Calculated properties

An In atom (with a share of the trapped electrons; neighbours O at 2.13 and 2.27 Å; H at 2.34 Å; nearest metal Zn at 2.58 Å; 2.34 Å from the defect) at an O vacancy holding one H (charge -1; as H on metal; the missing O was bonded to 2 In and 2 Zn; nearest metals Zn at 1.7 Å, Zn at 1.9 Å, In at 2.7 Å, In at 2.7 Å and Ga at 3.2 Å) in a-InGaZnO₄ obtained at a quenching rate of 270 K ps⁻¹ was studied in HSE06 ΔSCF on r²SCAN geometries (remark: not checked against measurements; a learned potential made the glass; metals trap two of the electrons, and in HSE06 such forms are almost never as stable as charge +1; includes a lasting rearrangement of the glass; without the cell's charged background, about 0.2 eV higher per unit of positive charge), where its core-level In 3d binding-energy shift (relative to its element's mean in the defect-free film) equals 0.33 eV.
The etch step (*Si)2(*SiF)SiF → the surface without it + SiF2(g) (SiF2 leaving, with its neighbour's F) on silicon (100)-(2×1) with a single fluorine on each dimer atom (1.18 nm^2 surface supercell) was studied in rev-vdW-DF2//r²SCAN+rVV10 (remark: r2SCAN+rVV10 missed its lab check on desorption; for the first to leave a perfect terrace; other bonds change too), where its reaction energy (to the separated products) equals 4.13 eV.
One triplet O2 molecule in organosilicate glass (SiCOH) with one methyl group to three Si (modelled as Si30C10O55H30) (at one cell's lowest site, centred 2.93 Å from the nearest atom of the undisturbed glass, closest contact O to H 2.85 Å) was studied in PBE0-D3(BJ) on r²SCAN+rVV10 geometries (remark: not checked against measurements; the glass is a bond-switching model; the search can miss sites where the gas takes an electron or reacts), where its solution energy (from the free gas, negative if bound) equals -0.19 eV.
Within transition-state theory on optB88-vdW//r²SCAN+rVV10, the reaction MoCl5 → MoCl4* + Cl* on amorphous SiO₂ film surface with an areal OH density of 4.1/nm² (1.45 nm² slab cell, gas phase at 10 Pa) (remark: r2SCAN+rVV10 missed its lab check on sticking probabilities; one patch of a glass that a learned potential made; the slab has a lower form; with estimated vibrations) is found to have a log10 of the rate constant of the reaction from the adsorbed state in s⁻¹ (250 °C) of -15.4.
Within HSE06-D3(BJ)//r²SCAN+rVV10, the reaction Ga(hfac)2* + F* → Ga vacancy + GaF(hfac)2(g) at a top Ga atom (originally bonded to 5 F) on amorphous GaF3 (1.39 nm² cell) (remark: not checked against measurements; crowded by its periodic images; one site of one small amorphous model) is found to have a desorption energy of the etch product of 2.24 eV.
An inhibitor layer of phenylphosphonic acid (bound by PhPO3H2 → PC6H6O3* + ½ H2) on bare W(110) (1.48 nm² cell) was studied in RPBE//r²SCAN+rVV10 (remark: r2SCAN+rVV10 missed its lab check on layers' densities and losses), where its reaction energy per added molecule (from 0 to 0.7 per nm²) equals -2.50 eV, its reaction energy per added molecule (from 0.7 to 1.3 per nm²) equals -2.40 eV, its reaction energy per added molecule (from 1.3 to 2 per nm²) equals -1.48 eV and its reaction energy per added molecule (from 2 to 2.7 per nm²) equals 0.65 eV.
Within transition-state theory with Eckart tunneling on PBE0-D3(BJ)//ωB97X-D3(BJ), the gas-phase ligand exchange SiF4 + Al(CH3)3 → SiF3CH3 + Al(CH3)2F (remark: not checked against measurements) is found to have a log10 of the rate constant in cm³ molecule⁻¹ s⁻¹ (100 °C, high-pressure limit) of -18.5, a log10 of the rate constant in cm³ molecule⁻¹ s⁻¹ (200 °C, high-pressure limit) of -17.6, a log10 of the rate constant in cm³ molecule⁻¹ s⁻¹ (300 °C, high-pressure limit) of -17.0 and a log10 of the rate constant in cm³ molecule⁻¹ s⁻¹ (400 °C, high-pressure limit) of -16.5.
Within ωB97M(2)//PBE0-D3(BJ), the gas-phase reaction GaF3(NCMe) → GaF3 + MeCN (NCMe: acetonitrile) (remark: this method missed its lab check) is found to have a bond dissociation enthalpy at 298 K of 110.5 kJ/mol.
gaseous MnO(OH) (name: hydroxooxomanganese) was studied in binary-encounter-Bethe (BEB) theory on Hartree-Fock orbitals with an ωB97M-V threshold (remark: not checked against measurements; its ionization threshold is unsure; Hartree-Fock's electronic state may differ from DFT's; spin-contaminated), where its total electron-impact ionization cross section at 10 eV equals 0.000389 Å², its total electron-impact ionization cross section at 12 eV equals 0.0758 Å², its total electron-impact ionization cross section at 15 eV equals 0.545 Å², its total electron-impact ionization cross section at 20 eV equals 1.68 Å², its total electron-impact ionization cross section at 30 eV equals 3.51 Å² and its total electron-impact ionization cross section at 50 eV equals 5.31 Å².
Within HSE06 on r²SCAN+rVV10 geometries, rutile TiO2 ((001) film strained 25% of the way to the lattice of RuO2, space group P42/mnm) (remark: not checked against measurements) is found to have a calculated band gap of 3.41 eV.
carbon-doped o-Hf₀.₅Zr₀.₅O₂ (Pbcn), dopant content 6.25% of cation sites (0 GPa, Hf₁₅Zr₁₅C₂O₆₄ quasirandom supercell, single configuration) was studied in HSE06 on r²SCAN+rVV10 geometries (remark: not checked against measurements), where its calculated band gap (counting any defect levels) equals 5.70 eV.
Cu (copper) [Fm-3m] ((110)[1-10] shear loading, all other σ_ij = 0) was studied in GGA-PBEsol, where its true shear stress (at 1.4% shear strain) equals 0.43 GPa, its true shear stress (at 3.5% shear strain) equals 1.04 GPa, its true shear stress (at 7% shear strain) equals 1.90 GPa, its true shear stress (at 10.5% shear strain) equals 2.46 GPa, its true shear stress (at 12.2% shear strain) equals 2.61 GPa and its true shear stress (at 14% shear strain) equals 2.65 GPa.
Within harmonic transition-state theory on optB88-vdW//rev-vdW-DF2, the reaction Al(CH3CH(CH2)CH3)3Cl* + ScCp2* → Sc(CH3CH(CH2)CH3)Cp2* + Al(CH3CH(CH2)CH3)2Cl* on Al/Sc-terminated Al3Sc(111) (remark: the same calculation in rev-vdW-DF2 missed its lab check on barriers; a pose with a barely broken bond is lower) is found to have a log10 of the backward rate constant in s⁻¹ (300 °C, per site at unit coverages) of -0.3.
Cu₂KSe₂ [I4/mmm] (r²SCAN geometry) was studied in PBEsol + Boltzmann transport with a constant mean free path (remark: the same calculation in r2SCAN missed its lab check; so anisotropic that a polycrystal's value can lie far from the mean), where its apparent carrier density from the size of the mean Hall coefficient at 295 K equals 1.31 ×10²² cm⁻³ and its Hall mobility at 295 K per nm of mean free path equals 1.97 cm²/(V s).
Within r²SCAN + harmonic transition-state theory, a dangling bond of Si3≡Si• type near the Si(001)/Al₂O₃ interface (0.5 Å into the Si from interface 2, the lower (001) face of Si against Al2O3, total charge 0, reaction: Si-H → bare Si + H in a nearby bond) (remark: one path at one site in one model; only H's modes are counted; no tunnelling; the same calculation in HSE06 missed its lab check) is found to have a kinetic isotope effect on the forward rate, hydrogen over deuterium (at 125 °C) of 1.9, a kinetic isotope effect on the forward rate, hydrogen over deuterium (at 400 °C) of 1.6, a kinetic isotope effect on the reverse rate, hydrogen over deuterium (at 125 °C) of 1.8 and a kinetic isotope effect on the reverse rate, hydrogen over deuterium (at 400 °C) of 1.6.
Within PBE0-D3(BJ), the gas-phase reaction Ru(C6H6)(dmbd) → Ru(dmbd) + C6H6 (dmbd: 2,3-dimethylbutadiene) is found to have a shortest Ru-C distance to the leaving ligand in the reactant of 2.189 Å, a longest Ru-C distance to the leaving ligand in the reactant of 2.222 Å, a total Wiberg-Mayer bond order to the leaving ligand of 1.87, a Bader charge on the leaving ligand in the reactant of -0.21 e and an electronic dissociation energy to unrelaxed fragments of 333 kJ/mol.